| Compound | Symmetry | Case | Method | Remark | Substitutional energy [eV] |
|---|---|---|---|---|---|
| RhAl3 | P42/mnm | Ir substituting for Rh, 1 in 8 | DFT (LDA) | doubtful: it includes the strain energy of another functional's geometry | 0.07 |
| Ta2ScK3O9 | P-3m1 | tungsten on the tantalum site, on 1 of 6 sublattice sites | PET-OMAD-S (machine-learned potential) | - | 0.05 |
| Zr2Hf4CN5 | C2/m | arsenic on the nitrogen site (site 2 of 3), on 1 of 15 sublattice sites | TM | doubtful: it includes the strain energy of another functional's geometry | 4.84 |
| LaSF | P-6m2 | Cl substituting for F, 1 in 18 | MS1 | doubtful: it includes the strain energy of another functional's geometry | 3.92 |
| Ga7P6As | R3 | silicon on the gallium site (site 3 of 3), on 1 of 14 sublattice sites | PET-OMAD-S (machine-learned potential) | - | 0.40 |
| IrSF | R3m | iodine on the sulfur site, on 1 of 16 sublattice sites | HSE06+D3(BJ) | doubtful: it includes the strain energy of another functional's geometry | 2.77 |
| Pd2ZrSb | P6_3/mmc | arsenic on the antimony site, on 1 of 8 sublattice sites | r²SCAN+D3(BJ)-ATM | - | 0.23 |
| Cu3MgSr2As4 | C222 | gold on the copper site (5-fold site), on 1 of 9 sublattice sites | MACE-MPA-0 (machine-learned potential) | - | 0.19 |
| MoSr2O5 | C2/m | lead on the strontium site (6-fold site), on 1 of 8 sublattice sites | DFT-HSE06 | - | 3.49 |
| InAlN2 | Pmm2 | Cd substituting for In (site 1 of 2), 1 in 12 | DFT-PBEsol | - | 2.06 |
| fergusonite lanthanum orthoniobate | - | gold on the niobium site, on 1 of 4 sublattice sites | vdW-DF2 | doubtful: it includes the strain energy of another functional's geometry | 13.23 |
| BaMgCu2 | P63/mmc | Ag substituting for Cu, 1 in 16 | optB86b-vdW | doubtful: it includes the strain energy of another functional's geometry | -0.28 |
| NbW2S3Te3 | Cm | As substituting for S (site 2 of 3), 1 in 9 | BEEF-vdW | doubtful: it includes the strain energy of another functional's geometry | 1.62 |
| TaWSe4 | P-6m2 | Mo substituting for W, 1 in 4 | DFT (LDA) | doubtful: it includes the strain energy of another functional's geometry | -0.48 |
| SnInAu | P6_3mc | lithium on the gold site, on 1 of 8 sublattice sites | PET-MAD-S 1.6 (machine-learned potential) | - | 0.01 |
| chalcopyrite MgSiAs2 | I-42d | Cu substituting for Mg, 1 in 16 | DFT-PBEsol | - | 1.70 |